First-principles data

compound  case  method  remark  result
dissociative attachment of a free electron to ZrH2Cl2 (gas phase, products ZrH2Cl⁻ and Cl)  -  r²SCAN-D4//ωB97X-D3(BJ)  not checked against measurements; a ground state's spin is unsure  thermochemical threshold energy at 0 K 4.10 eV
amorphous SiO2 surface at a coverage of 4.1 F atoms per nm²  Cl atom (bonded to Si of the surface) of reacted BCl3 (split into BCl2 (on O) and Cl (on Si)), adsorbed at a surface density of 0.69 × 10¹⁴ per cm²  HSE06 ΔSCF on r²SCAN+rVV10 geometries  its lab check passed, but had no case like this; one small patch, and a learned potential made the glass; the surface is metastable, as it has a lower form; other products may be lower  core-level Cl 2p3/2 binding energy (from the vacuum level of the adsorbate-free surface, calibrated to one measured line) 206.05 eV